Simulation summary

## Ti3W (Cmcm)
r2SCAN results
interband ε2 (3 eV): 17
interband ε2 (5 eV): 11

## CaSc3In4 (R-3m)
r2SCAN results
interband ε2 (0.5 eV): 20
interband ε2 (0.75 eV): 33
interband ε2 (1 eV): 34
interband ε2 (1.25 eV): 33
interband ε2 (1.5 eV): 25
interband ε2 (2 eV): 20

## Fe5B6 (Cmmm)
r2SCAN results
interband ε2 (0.5 eV): 60
interband ε2 (0.75 eV): 40
interband ε2 (1 eV): 28
interband ε2 (1.25 eV): 22
interband ε2 (1.5 eV): 19
interband ε2 (2 eV): 17

## RaRh4O8 (R-3m)
r2SCAN results
interband ε2 (3 eV): 4.0
interband ε2 (5 eV): 5.0

## Ru5PdGa6 (Immm)
r2SCAN results
interband ε2 (0.5 eV): 71
interband ε2 (0.75 eV): 27
interband ε2 (1 eV): 15
interband ε2 (1.25 eV): 10
interband ε2 (1.5 eV): 8.4
interband ε2 (2 eV): 11

## BaAuGa (P-6m2)
r2SCAN results
interband ε2 (3 eV): 2.4
interband ε2 (5 eV): 7.9

## CuAu5 (P-62m)
r2SCAN results
interband ε2 (3 eV): 6.9
interband ε2 (5 eV): 4.6

## MgPdAuSn (F-43m)
r2SCAN results
interband ε2 (3 eV): 11
interband ε2 (5 eV): 5.6